Task: estimate the a collision-limit estimate on r2SCAN-D4//PBE0-D3(BJ) result for the gas-phase reaction MoF → Mo + F (remark: not checked against measurements).
Answer: log10 k$_∞$ (s⁻¹), upper bound, 200 °C -36.8, log10 k$_∞$ (s⁻¹), upper bound, 300 °C -27.8 and log10 k$_∞$ (s⁻¹), upper bound, 400 °C -21.5

Task: estimate the r2SCAN+rVV10 result for a free-standing HfO$_2$ slab (parent phase: polar orthorhombic Pca21, orientation: (111), cation layers: 5) (polar c axis, optimized in-plane lattice constants, as-cut surface areas used, unpassivated) (remark: this method missed its lab check).
Answer: relaxation of the metal-layer spacing d_1,2 compared with the bulk crystal (first layer on the positive side of the polarization) 1.4 %, relaxation of the metal-layer spacing d_2,3 compared with the bulk crystal (first layer on the positive side of the polarization) 1.8 %, relaxation of the metal-layer spacing d_3,4 compared with the bulk crystal (first layer on the positive side of the polarization) 1.8 % and relaxation of the metal-layer spacing d_4,5 compared with the bulk crystal (first layer on the positive side of the polarization) 1.4 %

Task: estimate the LAK ΔSCF on r2SCAN geometries result for an O atom (of a hydroxyl; neighbours Zn at 1.99 Å (which has 4 O), Zn at 2.04 Å (4 O), Zn at 2.06 Å (4 O); H at 0.969 Å; 0.97 Å from the defect) at interstitial H (charge -1; as a hydroxyl; nearest metals Zn at 2.5 Å, Zn at 2.5 Å, In at 2.5 Å, Zn at 2.6 Å and Zn at 2.8 Å) in non-crystalline In-Zn oxide of metal composition In:Zn = 1:2 (remark: a learned potential made the glass; metals trap two of the electrons, and in HSE06 such forms are almost never as stable as charge +1; without the cell's charged background, about 0.2 eV higher per unit of positive charge).
Answer: O 1s core-level binding energy shift relative to the O average in the defect-free film 2.20 eV

Task: estimate the harmonic transition-state theory on r2SCAN+rVV10//rev-vdW-DF2 result for the reaction AlI* → Al* + I* on Al/Co-terminated CoAl(110) (remark: the same calculation in rev-vdW-DF2 missed its lab check on barriers; an earlier saddle may be higher; the slab's lower magnetic state isn't used).
Answer: base-10 logarithm of the forward reaction rate constant in s⁻¹ at 200 °C 7.0, base-10 logarithm of the forward reaction rate constant in s⁻¹ at 300 °C 7.9, base-10 logarithm of the forward reaction rate constant in s⁻¹ at 400 °C 8.6, log10 of the site-normalized backward rate constant in s⁻¹ at unit coverages, 300 °C 6.5 and log10 of the reaction probability per gas-surface collision at 300 °C 0.0

Q: What does CCSD(T)//ωB97X-D3(BJ) give for electron-impact ion-pair formation from gas-phase InF$_3$ giving InF$_2$⁺ and F⁻ (remark: not checked against measurements)?
A: The reaction threshold energy from thermochemistry at 0 K is 10.09 eV.

Task: estimate the DFT (PBEsol) result for polar orthorhombic Hf$_{0.5}$Zr$_{0.5}$O$_2$ (space group Pca2₁) ((111)-oriented film at +3% epitaxial strain, biaxial, one Hf$_{16}$Zr$_{16}$O$_{64}$ special quasirandom structure, uniform switching through the t-phase) (remark: the same calculation in r2SCAN+rVV10 missed its lab check; the tetragonal structure is no minimum here, so the path may pass by others; real films switch at far lower fields).
Answer: forward intrinsic coercive field (maximum-slope estimate from the switching path) 6.9 MV/cm and backward-switching intrinsic E$_c$, from the steepest gradient of the energy–polarization path 6.6 MV/cm

Q: What does hybrid DFT (HSE06) give for Cl on O's site next to N on O's site in beta-Ga2O3 (space group C2/m) (in its lowest form at each charge) (remark: its two charges lie on unlike sites or axes; not checked against measurements)?
A: The trap level E$_t$ − E$_v$ (+/0) is 1.85 eV, the pressure coefficient of ε(+1/0) − E$_V$ is 3 meV/GPa and the pressure derivative of the (+1/0) level depth below the conduction-band minimum is 43 meV/GPa.

Q: What does harmonic transition-state theory on optB88-vdW//rev-vdW-DF2 give for the elementary step CH$_3$C(CH$_3$)(O)NC(CH$_3$)N* + * → CH$_3$C(CH$_3$)NC(CH$_3$)N* + O* on Cu(111) (remark: the same calculation in rev-vdW-DF2 missed its lab check on barriers)?
A: The base-10 logarithm of the forward reaction rate constant in s⁻¹ at 200 °C is 5.4, the base-10 logarithm of the forward reaction rate constant in s⁻¹ at 300 °C is 6.7, the base-10 logarithm of the forward reaction rate constant in s⁻¹ at 400 °C is 7.7 and the log10 of the site-normalized backward rate constant in s⁻¹ at unit coverages, 300 °C is 6.7.

Task: estimate the RPBE//rev-vdW-DF2 result for the reaction C2H4* → CH2CH* + H* on Mo/Si-terminated tetragonal MoSi2(110).
Answer: activation energy (E$_a$) relative to the adsorbed reactant state 0.62 eV and E$_a$,app (from the gas-phase reactant) 0.26 eV

Task: estimate the DFT (r2SCAN) result for polar orthorhombic (Pca21) ZrO2 with Bi on 12.5% of the cation sites and compensating vacancies on 3.12% of the O sites (stress-free, one quasi-random Zr28Bi4O62 cell, single domain, axis 1 the long one and 3 along the polarization as counted from fluorite) (remark: not checked against measurements).
Answer: d$_{33}$,f of a substrate-clamped film along the c axis -5.62 pm/V

Task: estimate the r2SCAN+rVV10 result for HfCl4 adsorbed on a full inhibitor layer of hexafluoroacetylacetone (enol) (bound by Hhfac → C5HO2F6* + ½ H2; 2.5 per nm²) on bare ruthenium(0001) (1.57 nm² supercell) (remark: not checked against measurements).
Answer: non-dissociative adsorption energy (negative if bound) -0.42 eV

Q: What does DFT (PBEsol) give for a pseudomorphic Au film on Pt(111) (remark: the same calculation in r2SCAN+rVV10 missed its lab check on wetting)?
A: The ΔE$_f$ (ML 1) per atom vs. unstrained bulk metal, negative for wetting is -0.29 eV, the formation energy per atom of monolayer 2 relative to the unstrained bulk metal is -0.04 eV, the formation energy per atom of monolayer 3 relative to the unstrained bulk metal is 0.04 eV, the Δγ = (E$_{ML}$/sub − E$_{sub}$ − N E$_{bulk}$)/A is -0.70 J m-2, the monolayer binding energy per adatom, relative to atoms in vacuum, for the first ML (> 0 if bound) is 4.02 eV and the energy of the substrate-capped first monolayer relative to the uncapped overlayer, per film atom is 0.31 eV.

Q: What does ωB97X-D3(BJ) give for gaseous CrO2Cl⁻ (triplet, anion of: chlorodioxochromium)?
A: The ω$_{harm}$ (mode 1 of 6, numbered by increasing wavenumber) is 166 cm⁻¹, the ω$_{harm}$ (mode 2 of 6, numbered by increasing wavenumber) is 182 cm⁻¹, the ω$_{harm}$ (mode 3 of 6, numbered by increasing wavenumber) is 275 cm⁻¹, the ω$_{harm}$ (mode 4 of 6, numbered by increasing wavenumber) is 402 cm⁻¹, the ω$_{harm}$ (mode 5 of 6, numbered by increasing wavenumber) is 1006 cm⁻¹ and the ω$_{harm}$ (mode 6 of 6, numbered by increasing wavenumber) is 1007 cm⁻¹.

Task: estimate the harmonic transition-state theory on rev-vdW-DF2 result for the reaction of adsorbed IrCl₃ with adsorbed H to give adsorbed IrCl₂ and HCl on silicon-terminated IrSi(011) (lattice constants b < a < c) (remark: this method missed its lab check on barriers; a bond is so stretched that an adsorbate may be little more than its pieces; a lower path, on which other bonds change too, may exist).
Answer: log10(k$_f$/s⁻¹) at 200 °C, per site at unit coverages 3.0, log10(k$_f$/s⁻¹) at 300 °C, per site at unit coverages 4.9 and log10(k$_f$/s⁻¹) at 400 °C, per site at unit coverages 6.2

Q: What does hybrid DFT (HSE06) give for I$_\text{Ge}$ in diamond-cubic Ge (space group Fd$\bar{3}$m, #227) (remark: an unsure finite-size correction; a charge may not be stable; this method missed its lab check on levels)?
A: The zero-phonon energy for electron capture at a centre of charge +2 is 0.48 eV, the relaxation energy for electron capture in charge state +2 is 0.06 eV, the luminescence band maximum for radiative capture of an electron by the defect with charge +2 is 0.42 eV and the FWHM at 300 K of the luminescence from electron capture by a centre of charge +2 is 0.13 eV.

Task: estimate the DFT (r2SCAN) result for the (31$\bar{4}$3) twin boundary of HCP Ti (remark: this method missed its lab check; may depend on the cell's size).
Answer: excess energy of the grain boundary per unit area 0.69 J m-2 and V$_{xs}$/A 0.17 angstrom